Calculated properties

electron-induced loss of a singly charged oxygen cation from gas-phase POCl leaving neutral PCl and 2 free electrons by CCSD(T)//ωB97X-D3(BJ) (remark: not checked against measurements) => thermodynamic energy threshold E$_{thr}$ at 0 K 19.99 eV
InGaZnO$_4$ in the amorphous state, In atom (bonded to 4 O and 1 H; to 6 O without the defect; 1.91 Å from the defect) at an O vacancy holding one H (charge -1; as H on metal; the missing O was bonded to 1 In, 1 Ga and 1 Zn; nearest metals Ga at 1.4 Å, In at 1.7 Å, Zn at 2.2 Å, Zn at 3.3 Å and In at 3.5 Å) by HSE06 on r2SCAN geometries (remark: such values missed their lab check, which had only other elements; a learned potential made the glass; metals trap two of the electrons, and in HSE06 such forms are almost never as stable as charge +1) => ¹¹⁵In C_Q 126 MHz
gaseous CoBr(CO)3, name: bromotricarbonylcobalt by PBE0-D3(BJ)//ωB97X-D3(BJ) (remark: not checked against measurements; the double hybrid and the other functionals disagree; a ground state's spin is unsure) => vertical EA 1.39 eV
uncovered (110) face of tungsten, C atom (in C8H10O2Ru; bonded to O and Ru, and to 3 W of the surface; C-O 1.38 Å, C-Ru 2.10 Å, C-surface W 2.05 to 2.33 Å) of reacted tricarbonyl(2,3-dimethylbutadiene)ruthenium (split into C8H10O2Ru (on W) and CO (on W)), adsorbate coverage of 0.88 per nm² by PBEsol ΔSCF on r2SCAN+rVV10 geometries (remark: not checked against measurements; other products may be lower) => C 1s core-level shift (work function of the adsorbate-free surface added) with respect to C bound to O and Ru in gaseous Ru(dmbd)(CO)$_3$ -3.41 eV
the gas-phase ion-pair formation e⁻ + WO(OMe) → WO⁻ + OCH3⁺ (rearranged) + e⁻ by ωB97M-V//ωB97X-D3(BJ) (remark: not checked against measurements) => thermodynamic energy threshold E$_{thr}$ at 0 K 10.47 eV
dissociation of adsorbed CH$_3$CCH$_3$ into CH$_3$CCH$_2$* and H* on Si-terminated NiSi$_2$(111) by rev-vdW-DF2 (remark: this method missed its lab check) => forward barrier E$_a$,fwd, referenced to the adsorbed reactant 0.44 eV
amorphous HfO$_2$ with 6.7 OH/nm², H2O adsorbed on a full inhibitor layer of benzenethiol (bound by PhSH + OH* → C6H5S* + H2O; 4.2 per nm²), 1.19 nm² periodic slab model by r2SCAN+rVV10 (remark: one patch of a glass that a learned potential made) => closest approach of the molecule's O to any surface Hf atom 2.37 Å, closest approach of the molecule's H to any surface O atom 1.98 Å, closest approach of the molecule's H to any surface S atom 2.39 Å, net molecular charge in the adsorbed state (Bader partitioning) -0.01 e
gaseous [(InCl3)2]⁻, doublet, anion of: indium trichloride dimer by ωB97X-D3(BJ) => zero-point energy E$_{ZP}$ 0.184 eV, lowest vibrational frequency in the harmonic approximation 12 cm^-1, harmonic wavenumber of the highest-frequency mode 368 cm^-1
a-In–Ga–Zn–O with cation ratio In:Ga:Zn = 1:4:1, Ga atom (neighbours O at 1.87, 1.88, 1.91 and 1.93 Å; nearest metal In at 2.76 Å; 2.37 Å from the defect) at an O vacancy (charge +1; the missing O was bonded to 1 In, 2 Ga and 1 Zn; nearest metals In at 2.1 Å, Ga at 2.4 Å, Zn at 2.6 Å, Ga at 2.8 Å and Zn at 3.2 Å) by r2SCAN (remark: not checked against measurements; a learned potential made the glass; this method's Ga and In couplings were 30 to 70% too small in two measured radicals; the isotropic part lacks core polarization; this form is never the stable one in HSE06) => isotropic hyperfine parameter for ⁶⁹Ga 338 MHz, ⁶⁹Ga hyperfine tensor eigenvalue closest to zero 313 MHz, intermediate-magnitude principal component of the gallium-69 hyperfine interaction 319 MHz, principal ⁶⁹Ga hyperfine coupling constant of largest magnitude 382 MHz
Ga$_2$O$_3$ in the amorphous state, Ga atom (neighbours O at 1.85, 1.85 and 1.87 Å; H at 1.59 Å; nearest metal Ga at 2.98 Å; 1.59 Å from the defect) at an O vacancy holding two H (charge +1; as one H on metal and a hydroxyl; the missing O was bonded to 3 Ga; nearest metals Ga at 1.9 Å, Ga at 1.9 Å, Ga at 2.5 Å, Ga at 3.3 Å and Ga at 3.5 Å) by HSE06 on r2SCAN geometries (remark: a learned potential made the glass; this form is never the stable one in HSE06) => s-channel spin population in the atom's projector augmented-wave sphere 0.006 electrons, on-site p spin magnetisation within the PAW radius 0.005 electrons, n$_d$↑ − n$_d$↓ in the atom's PAW sphere 0.000 electrons
CH$_2$CHCH$_2$O* → CH$_2$CHCH$_2$* + O* on Cu(111) by r2SCAN+rVV10//rev-vdW-DF2 (remark: not checked against measurements) => ΔE of reaction with adsorbates at infinite separation 0.09 eV
a stack of MoSe2, WSe2 and WSe2 (bottom to top) in AbA BcB CaC stacking, sites lettered from the bottom, anions in capitals, strained to a common lattice by r2SCAN+rVV10 (remark: not checked against measurements) => valence-band maximum (VBM) at Γ vs. vacuum above the slab -5.182 eV, wavefunction weight on layer 1 from the bottom at the valence band edge E$_v$ 11 %, wavefunction weight on layer 2 from the bottom at the valence band edge E$_v$ 59 %, wavefunction weight on layer 3 from the bottom at the valence band edge E$_v$ 30 %, K-point conduction-band minimum (CBM) measured from the upper-surface vacuum level -4.061 eV, share of the CBM partial charge density in layer 1 from the bottom 100 %